Calculated properties

LAK on r2SCAN geometries gives a Ga atom (bonded to 4 O; 3.97 Å from the defect) at interstitial H (charge -1; as a hydroxyl; nearest metals Zn at 2.5 Å, In at 2.5 Å, In at 2.6 Å, Zn at 2.6 Å and In at 3.6 Å) in low-density non-crystalline InGaZnO$_4$ (mass density 5.24 g/cm³) (remark: such values missed their lab check; a learned potential made the glass; metals trap two of the electrons, and in HSE06 such forms are almost never as stable as charge +1; includes a lasting rearrangement of the glass) a C_Q(⁷¹Ga) of -13.7 MHz.

DFT-r2SCAN predicts that a Ga atom (bonded to 6 O; 3.81 Å from the defect) at interstitial H (charge +1; as a hydroxyl; nearest metals Ga at 2.5 Å, Ga at 2.5 Å, Ga at 2.7 Å, Ga at 3.3 Å and Ga at 3.5 Å) in non-crystalline In-Ga oxide of metal composition In:Ga = 1:2 (remark: such values missed their lab check; a learned potential made the glass) has a C_Q(⁷¹Ga) of -25.5 MHz and a η$_Q$ of 0.07.

DFT-r2SCAN gives a Ga atom (neighbours O at 1.90, 1.92, 1.95 and 1.98 Å; H at 1.57 Å; nearest metal Ga at 2.83 Å; 1.57 Å from the defect) at interstitial H (charge -1; as H on metal; nearest metals Ga at 1.6 Å, Ga at 2.3 Å, Ga at 2.6 Å, Ga at 2.7 Å and Ga at 3.1 Å) in amorphous Ga2O3 (remark: such values missed their lab check; a learned potential made the glass; usually not the lowest form at this charge; includes a lasting rearrangement of the glass) a C_Q(⁷¹Ga) of -25.7 MHz and a η$_Q$ of 0.72.

HSE06 on r2SCAN geometries predicts that a Ga atom (bonded to 4 O; 2.29 Å from the defect) at interstitial H (charge +1; as a hydroxyl; nearest metals Ga at 2.3 Å, Ga at 2.5 Å, Zn at 2.7 Å, Ga at 3.3 Å and In at 3.3 Å) in amorphous In-Ga-Zn oxide (In:Ga:Zn = 2:1:2) (remark: such values missed their lab check; a learned potential made the glass; includes a lasting rearrangement of the glass) has a C_Q(⁷¹Ga) of 21.2 MHz.

r2SCAN with semicore states gives a Ga atom (bonded to 4 O at 1.82 to 1.89 Å) in amorphous In-Ga-Zn-O (In:Ga:Zn = 2:2:1) (defect-free, melt-quenched sample 3) (remark: such values missed their lab check; a learned potential made the glass) a C_Q(⁷¹Ga) of 13.2 MHz.

HSE06 on r2SCAN geometries gives a Ga atom (bonded to 4 O at 1.85 to 1.88 Å) in amorphous In-Ga-Zn-O (In:Ga:Zn = 2:1:1) (defect-free, melt-quenched sample 2) (remark: such values missed their lab check; a learned potential made the glass) a C_Q(⁷¹Ga) of 5.9 MHz.

HSE06 on r2SCAN geometries gives a Ga atom (bonded to 5 O; 3.93 Å from the defect) at an O vacancy holding two H (charge 0; as two H on metals; the missing O was bonded to 2 In, 1 Ga and 1 Zn; nearest metals In at 1.6 Å, Ga at 1.8 Å, Zn at 2.7 Å, In at 3.3 Å and Ga at 3.8 Å) in amorphous In-Ga-Zn-O (In:Ga:Zn = 1:3:2) (remark: such values missed their lab check; a learned potential made the glass; the structure isn't a minimum in HSE06; includes a lasting rearrangement of the glass; the sign means little, as η is near 1) a C_Q(⁷¹Ga) of 21.1 MHz.

LAK on r2SCAN geometries gives a Ga atom (bonded to 4 O; 2.81 Å from the defect) at an O vacancy holding two H (charge +2; as one H on metal and a hydroxyl; the missing O was bonded to 3 Ga; nearest metals Ga at 1.8 Å, Ga at 2.4 Å, Ga at 2.8 Å, Ga at 2.9 Å and Ga at 3.1 Å) in amorphous In-Ga-Zn-O (In:Ga:Zn = 1:4:1) (remark: such values missed their lab check; a learned potential made the glass) a C_Q(⁷¹Ga) of 19.0 MHz.

DFT-r2SCAN predicts that a Ga atom (bonded to 4 O; 3.81 Å from the defect) at an O vacancy holding two H (charge +2; as one H on metal and a hydroxyl; the missing O was bonded to 2 In, 1 Ga and 1 Zn; nearest metals Zn at 2.0 Å, Ga at 2.1 Å, In at 2.5 Å, In at 2.9 Å and Ga at 3.2 Å) in amorphous In-Ga-Zn-O (In:Ga:Zn = 1:2:1) (remark: such values missed their lab check; a learned potential made the glass) has a C_Q(⁷¹Ga) of 15.2 MHz and a η$_Q$ of 0.89.

LAK on r2SCAN geometries predicts that a Ga atom (bonded to 5 O; 3.97 Å from the defect) at an O vacancy (charge 0; the missing O was bonded to 1 In and 2 Ga; nearest metals Ga at 1.7 Å, Ga at 1.7 Å, In at 2.5 Å, In at 2.9 Å and Ga at 3.2 Å) in non-crystalline In-Ga oxide of metal composition In:Ga = 1:1 (remark: such values missed their lab check; a learned potential made the glass) has a C_Q(⁷¹Ga) of -22.7 MHz.

DFT-r2SCAN gives a Ga atom (bonded to 4 O; 2.51 Å from the defect) at interstitial H (charge -1; as a hydroxyl; nearest metals Zn at 2.3 Å, Ga at 2.5 Å, Zn at 2.6 Å, In at 2.8 Å and Zn at 2.9 Å) in amorphous In-Ga-Zn-O (In:Ga:Zn = 4:2:3) (remark: such values missed their lab check; a learned potential made the glass; it may ionize in a larger cell; metals trap two of the electrons, and in HSE06 such forms are almost never as stable as charge +1; includes a lasting rearrangement of the glass) a C_Q(⁷¹Ga) of 18.1 MHz and a η$_Q$ of 0.87.

HSE06 on r2SCAN geometries gives a Ga atom (with a share of the trapped electrons; neighbours O at 1.87, 2.00, 2.04 and 2.08 Å; nearest metal In at 2.64 Å; 1.99 Å from the defect) at an O vacancy (charge 0; the missing O was bonded to 1 In and 2 Ga; nearest metals Ga at 2.0 Å, In at 2.0 Å, Ga at 2.7 Å, Ga at 3.2 Å and In at 3.5 Å) in non-crystalline In-Ga oxide of metal composition In:Ga = 3:1 (remark: such values missed their lab check; a learned potential made the glass) a C_Q(⁷¹Ga) of -11.1 MHz and a η$_Q$ of 0.16.

LAK on r2SCAN geometries gives a Ga atom (neighbours O at 1.85, 1.87 and 1.89 Å; H at 1.54 Å; nearest metal Ga at 3.02 Å; 1.54 Å from the defect) at interstitial H (charge -1; as H on metal; nearest metals Ga at 1.5 Å, Ga at 1.8 Å, Ga at 3.0 Å, Ga at 3.1 Å and Ga at 3.2 Å) in amorphous Ga-Zn oxide (Ga:Zn = 5:1) (remark: such values missed their lab check; a learned potential made the glass; usually not the lowest form at this charge) a C_Q(⁷¹Ga) of -16.2 MHz and a η$_Q$ of 0.31.

HSE06 on r2SCAN geometries gives a Ga atom (bonded to 5 O; to 4 O without the defect; 2.56 Å from the defect) at an O vacancy holding one H (charge -1; as H on metal; the missing O was bonded to 3 Ga; nearest metals Ga at 1.9 Å, Ga at 2.0 Å, Ga at 2.6 Å, Ga at 3.2 Å and Ga at 3.4 Å) in non-crystalline In-Ga oxide of metal composition In:Ga = 1:5 (remark: such values missed their lab check; a learned potential made the glass; metals trap two of the electrons, and in HSE06 such forms are almost never as stable as charge +1) a C_Q(⁷¹Ga) of 11.7 MHz.